PBEsol on HSE06 geometries gives the carbon-gallium pair (CSi–GaSi) in low quartz (SiO2) (charge 0, spin 1/2, about C1 symmetry, nucleus: Ga with 4 O at 1.77 to 1.95 Å, part of the defect, 3.55 Å from the atom with the most spin) (remark: the isotropic part lacks core polarization) a gallium-69 contact hyperfine constant of 0.10 MHz and a ⁶⁹Ga anisotropic hyperfine parameter b (A∥ = a + 2b) of 0.37 MHz. r2SCAN-D4//ωB97X-D3(BJ) predicts that the gas-phase ion-pair formation e⁻ + GaH2(SiMe3) → GaH2⁻ + SiMe3⁺ + e⁻ (remark: not checked against measurements) has a thermodynamic threshold energy at 0 K of 7.96 eV. r2SCAN+rVV10 gives the band of the Si-N stretch of NH2 bonded to Hf and Si (mixed with the motion of the slab's own bonds; 4 modes per cell) at the reacting site after the step N-HfCl3* + NH3 → N-HfCl2(NH2)* + HCl (earlier: HfCl4 binds at N-H and loses Cl as HCl) on (0001) surface of β-Si3N4 bearing 6.0 NH2 and 6.0 NH per square nanometer (A_cell = 1.5 nm²) (remark: the product may have lower forms; less sure, as it couples to atoms that were held) a share of the assigned vibration in the band of 40 %. r2SCAN + T-matrix and Boltzmann transport gives a substitutional hafnium impurity at the silicon site (HfSi) in β-SiC (N_defect = 1E+20 cm-3, zero defect charge) (remark: this method missed its lab check) a ⟨τph-def⁻¹⟩ at 2 THz (IFC perturbation only) of 0.20 ns⁻¹, a ⟨τph-def⁻¹⟩ at 3 THz (IFC perturbation only) of 1.1 ns⁻¹, a ⟨τph-def⁻¹⟩ at 4 THz (IFC perturbation only) of 4.2 ns⁻¹, a ⟨τph-def⁻¹⟩ at 6 THz (IFC perturbation only) of 47 ns⁻¹, a ⟨τph-def⁻¹⟩ at 8 THz (IFC perturbation only) of 130 ns⁻¹ and a ⟨τph-def⁻¹⟩ at 12 THz (IFC perturbation only) of 29 ns⁻¹. transition-state theory on RPBE//r2SCAN+rVV10 gives the reaction CH3* + H* → CH4(g) (recombinative desorption) at two neighbouring top atoms (Sc-CH3 and Ga-H) on otherwise H-terminated GaN(0001) (H on 3 of every 4 surface atoms, 1.05 nm² slab cell) (remark: r2SCAN+rVV10 missed its lab check on barriers) a base-10 logarithm of the barrier-crossing rate constant in s⁻¹ at 700 °C of 6.9, a base-10 logarithm of the barrier-crossing rate constant in s⁻¹ at 900 °C of 7.9 and a base-10 logarithm of the barrier-crossing rate constant in s⁻¹ at 1100 °C of 8.6. r2SCAN predicts that (111) cleavage through a layer of substitutional Li on Rh sites in Rh in Fm-3m, No. 225 (Li coverage 4.0 atoms nm⁻² or 1 per 4 primitive 1×1 cells, no net cell charge, cleavage through a 2.19 Å interlayer gap, Li on the relaxed free surface after separation) has an E_vac − EF (of the face with Li) of 4.6 eV. r2SCAN+rVV10 predicts that a freestanding GaN thin film with (0001) orientation and 6 cation layers derived from the wurtzite structure (P63mc) ((2×2) cell, NH2⁻(ads) on the (+) face, H⁺(ads) on the (−) face, 3 of each per 35 Å²) (remark: the same calculation in HSE06 missed its lab check; sensitive to the arrangement of H; the k-mesh can miss a band edge) has an ionisation energy from the bulk band edge (polarisation's positive face) of 5.69 eV and a bulk-referenced IP on the negative side of the polarization of 4.27 eV. ωB97X-D3(BJ) gives the gas-phase reaction MoOF4 + SiH(OSiH3)3 → Mo(Si(OSiH3)3)(OH)F4 (second reactant: a molecular model of a hydride; surface modeled: silica) (remark: a species has a lower, rearranged form) a net atomic charge of Mo in the product from Hirshfeld population analysis of 0.91 e.